DFT results

Compound	Symmetry	Case	Functional	Activation energy of copper self-diffusion in the pristine crystal from universal-potential molecular dynamics [eV]
rhombohedral TlCuRh<sub>2</sub>Se<sub>4</sub>	R3m, rhombohedral	element: Cu, temperature: 600, vacancies: 0	PET-MAD, by classical dynamics	0.43